Calculated properties

| Compound | Symmetry | System | Functional | Remark | Result |
|---|---|---|---|---|---|
| P-on-Si substitution at the tetragonal-WSi₂(110)/3C-SiC(111) coincidence interface, Si-terminated on the SiC side | - | 1 solute per 0.71 nm², 4:9 surface unit cell match, twist angle 0.2°, SiC strain -1.7% and -2.5% | DFT-PBEsol | not checked against measurements; an idealized interface, with no sites tried inside the SiC | segregation energy from a substitutional site in bulk WSi2 (negative if bound) (most stable site) -0.99 eV |
| CH₃CH₂CH₂N(CH₃)CH₃ on the (101) face of Al/Cu-terminated θ-CuAl₂ | - | - | rev-vdW-DF2 | this method missed its lab check on binding energies | harmonic free energy of adsorption at 10 Pa (200 °C) 0.20 eV; harmonic free energy of adsorption at 10 Pa (300 °C) 0.47 eV; harmonic free energy of adsorption at 10 Pa (400 °C) 0.74 eV |
| α-Al₂O₃(0001) hydroxylated to 15.3 bridging OH/nm² | - | reaction O-H* + Ti(C5Me5)(OMe)3 → O-Ti(C5Me5)(OMe)2* + MeOH (first ligand exchange), 1.37 nm² supercell | rev-vdW-DF2//r2SCAN+rVV10 | not checked against measurements | adsorption energy before reaction (negative if bound) -0.96 eV; reaction energy (from the separated reactants to the separated products, at the best site found) -0.01 eV |
| aqueous conversion of [Te(H3SiO4)(OH)3] (seesaw, singlet, ligand bound by 1 O, protonated at O ×3) to [TeO(H3SiO4)(OH)] (trigonal pyramidal, singlet, ligand bound by 1 O, protonated at O ×3) | - | balanced by liquid water; ligand, in any protonation state: silicate | PBE0-D3(BJ)/SMD//B3LYP-D4 with no outer waters | not checked against measurements | standard Gibbs energy change at 25 °C 4.9 kJ/mol |
| initially bare cubic TaN(100), after adsorbing 10.4 O per nm² | - | reaction 1/2 O2(g) → O(surface), 0.77 nm² cell | r2SCAN+rVV10 | not checked against measurements; a lower structure may exist; a rebuilt layer, which a real surface needn't reach; r2SCAN+rVV10's magnetism here may be an artefact; the slab may be too thin; the starting surface has a lower form | mean reaction energy (from zero up to this coverage) -4.56 eV; mean reaction energy (from 7.8 per nm² up to this coverage) -5.01 eV |
| clean monoclinic HfO₂(1̄11) slab | - | Cl atom (bonded to Mo; 4.0 Å above the adsorbate-free surface's top heavy atom) of intact adsorbed MoOCl4, 0.76 nm⁻² coverage | PBEsol ΔSCF on r2SCAN+rVV10 geometries | its lab check passed, but had no case like this; less sure, as electrons probably drifted into a level that the hole pulls down | core-level Cl 2p3/2 binding energy (from the vacuum level of the adsorbate-free surface, calibrated to one measured line) 203.83 eV |
| InP | F-43m | recoiling In atom, bonded to 4 P, 144-atom cell at 0 K, kicked about 3° off [-1-1-1], 68° from pointing at a bonded neighbour, on a line that passes 2.2 Å from the P atom 4.4 Å ahead, one trajectory after a recoil of 10.9 eV | r2SCAN molecular dynamics | may be off, as a trajectory didn't conserve energy well | distance of the struck atom from its site (at 7.84 fs) 0.33 Å; distance of the struck atom from its site (at 10.51 fs) 0.45 Å; distance of the struck atom from its site (at 15.94 fs) 0.67 Å; distance of the struck atom from its site (at 24.31 fs) 1.00 Å; distance of the struck atom from its site (at 33.02 fs) 1.34 Å; distance of the struck atom from its site (at 51.96 fs) 2.01 Å |
| Ba/Ta co-substituted Pca2₁ Hf₀.₅Zr₀.₅O₂ (Ba on 3.12% of cation sites, Ta on 6.25% of cation sites) | - | stress-free, one SQS (Zr₁₅Hf₁₄Ta₂BaO₆₄), homogeneous switching, polar layers become spacers and spacers become polar | DFT-r2SCAN | not checked against measurements | switching barrier 51.4 meV per formula unit; energy of the reversed state relative to the start, with the dopants left in place -0.2 meV per formula unit; spontaneous polarization (half the charge switched along c) 51.4 μC/cm² |
| the reaction SiHCl3* → SiHCl2* + Cl* on Co/Si-terminated CoSi(100) precovered with 20.5 Co per nm² | - | 1.17 nm² cell | rev-vdW-DF2 | further bonds break past the saddle | Si-Cl distance in the transition state (breaking bond) 2.13 Å; magnitude of the transition state's imaginary frequency (rigid slab) 135 cm-1; net Bader charge on the adsorbate in the transition state -0.17 e; zero-point correction to the forward barrier -0.02 eV |
| the reaction Ni(CH2CHCH2)(Cp)* → Ni(CH2CCH2)(Cp)* + H* on Ni-terminated δ-Ni2Si(100) (axes b < a < c) precovered with 2.9 N(CH3)2 per nm² | - | 1.05 nm² cell | harmonic transition-state theory on RPBE//rev-vdW-DF2 | the layer rearranges into a higher form than its reference, and a lower one may exist; may be too fast, as any rise to the separated fragments isn't counted | log10 of the reaction probability per collision from the gas (300 °C, if the layer doesn't block it) -29.5 |
| 4H-SiC | P63mc | B on Si's site next to Cl on C's site, 4H polytype, charge -1, spin 1/2, on the hexagonal site of C and the quasi-cubic site of Si, about C1 symmetry, nucleus: C with 4 Si at 1.83 to 1.90 Å, 1.83 Å from the atom with the most spin | r2SCAN on HSE06 geometries | - | net spin on the atom (in its Voronoi cell) 0.031 electrons |
| SnF4(001) | - | ligand transfer F* + TiCl4 → Cl* + TiFCl3, which hands Cl to a top Sn atom (originally bonded to 6 F; already with 1 Cl in place of as many F), 1.65 nm² cell | transition-state theory on HSE06-D3(BJ)//r2SCAN+rVV10 | r2SCAN+rVV10 missed its lab check on barriers; a lower path may exist; the products lie above the transition state; the saddle may be that of another motion | log10 of the rate of crossing the barrier in s⁻¹ (from the gas at 1 Torr, per free site, 150 °C) -6.1; log10 of the rate of crossing the barrier in s⁻¹ (from the gas at 1 Torr, per free site, 250 °C) -5.0; log10 of the rate of crossing the barrier in s⁻¹ (from the gas at 1 Torr, per free site, 350 °C) -4.3; log10 of the rate constant of crossing the barrier in s⁻¹ (from the adsorbed state, 150 °C) 1.5; log10 of the rate constant of crossing the barrier in s⁻¹ (from the adsorbed state, 250 °C) 3.3; log10 of the rate constant of crossing the barrier in s⁻¹ (from the adsorbed state, 350 °C) 4.5 |
| beta-Si₃N₄ | - | Re incorporated on the Si sublattice, charge +1, spin 1, about Cs symmetry, nucleus: Si with 4 N at 1.71 to 1.74 Å, 3.01 Å from the atom with the most spin, mean of 2 alike | DD-PBE0 on HSE06 geometries | - | net spin on the atom (in its Voronoi cell) 0.014 electrons |
| the reactant complex of the gas-phase oxidative addition PtCl2(CO) + HF → PtHCl2F(CO) | - | singlet | r2SCAN-D4//ωB97X-D3(BJ) | not checked against measurements | enthalpy at 298 K relative to the separated reactants -77.2 kJ/mol |
| AuAl₂ | Fm3̄m, cubic | substrate-free layer, 2.9 nm thick, parallel to the (100) plane, 19 atomic layers, Al-terminated on both sides, T = 300 K, transport along [011] | DFT-r2SCAN | not checked against measurements | ballistic conductance per width 27.4 G₀/nm; ballistic conductance per cross-sectional area 0.733 ×10¹⁵ S/m²; ratio to the bulk's ballistic conductance per area 1.03; ratio to the bulk's conductivity (at the same constant relaxation time) 0.866 |
| adsorbate-free Pt(111) | - | N atom (bonded to 3 H, and to Pt of the surface) of intact adsorbed NH3, 0.94 nm⁻² coverage | r2SCAN+rVV10 | - | bond length N-H 1.02 Å; bond length N-Pt (to the surface) 2.10 Å; height above the adsorbate-free surface's top heavy atom 2.2 Å |